First-principles data

Task: estimate the PET-MAD-S 1.6 (machine-learned potential) result for Ga5N2As3 (space group Imm2).
Answer: lowest optical-branch frequency at the BZ center (negative for an imaginary mode) 74.62 cm^-1

Task: estimate the mBEEF result for BaBS₃ (space group P1, #1) (remark: doubtful).
Answer: directional harmonic mean hole mass ⟨1/m_h*⟩⁻¹ 2.037 m0

Task: estimate the DFT-PBEsol result for Ba₂P (space group Fm-3m, #225).
Answer: near-Fermi-level density of states (DOS, window half-width ≈ 0.2 eV) 0.820 states/eV per atom, average v_F 3.318 10⁵ m/s, shear modulus (VRH average) 11.05 GPa, aggregate Young's modulus Y (VRH) 29.81 GPa, C11 62.07 GPa and C12 18.18 GPa

Q: What does TASK give for RbPbTlBr₆ (space group P312, #149) (+1.5% (11-20) biaxial strain, out-of-plane dimension fixed)?
A: The calculated min. direct gap is 2.154 eV.

Task: estimate the MACE-MPA-0 (machine-learned potential) result for V₂MoFe (space group F-43m, #216).
Answer: B_0 238 GPa

Task: estimate the DFT-HSE06 result for ZrZnSn₂ (space group P4/mmm, #123).
Answer: B_0 86 GPa

Task: estimate the DFT-HSE06 result for sodium metagallate (NaGaO₂) (space group I-42d, #122) (remark: without LO-TO splitting).
Answer: ω_max(Γ) 748 cm^-1

Task: estimate the rMS-RPBEl result for YScPdPt (space group Amm2, #38) (remark: doubtful: it includes the strain energy of another functional's geometry).
Answer: ΔE_f -1.05 eV/atom

Q: What does DFT-HSE06 give for Ta₂Ge (space group I4/mmm, #139) (same cell size and shape as Ta₂Sn) (remark: without LO-TO splitting)?
A: The ω_max(Γ) is 155 cm^-1.

Q: What does rev-vdW-DF2 give for orthorhombic silicon(IV) selenide (remark: doubtful: two programs disagree under rev-vdW-DF2)?
A: The calculated energy band gap is 1.42 eV.
As measured, SiSe2 (phase not stated) has a band gap of 2.4 eV.

Task: estimate the DFT-PBEsol result for HfMo₅Ga₂ (space group P-4m2, #115).
Answer: C33 377.0 GPa, C44 85.47 GPa, isotropic Poisson ratio (VRH) 0.291, polycrystalline longitudinal sound velocity 5.803 km s⁻¹, shear sound speed (polycrystalline) 3.149 km s⁻¹ and Debye temperature from elastic wave velocities 420.0 K

Task: estimate the DFT (LDA) result for K₂MgBrClI₂ (space group Immm, #71).
Answer: ε(0) 8.5

Task: estimate the DFT-PBEsol result for lanthanum sesquiselenide (La₂Se₃) (space group R-3c, #167).
Answer: calculated energy band gap 2.24 eV
Experiment gives La2Se3 (I-43d) a band gap of 2.3 eV.

Task: estimate the DFT (LDA) result for Y3Mg (space group Pm-3m).
Answer: near-Fermi-level density of states (DOS, window half-width ≈ 0.2 eV) 1.566 states/eV per atom and average v_F 2.261 10⁵ m/s

Q: What does DFT-HSE06 give for Mg₂CdBN₃ (space group P6₃/mmc, #194) (same cell size and shape as Mg₂ZnBN₃)?
A: The calculated min. direct gap is 0.498 eV.

Task: estimate the DFT-r2SCAN result for Li₂NaZnF₆ (space group I4/m, #87) (remark: without LO-TO splitting).
Answer: ω_max(Γ) 649 cm^-1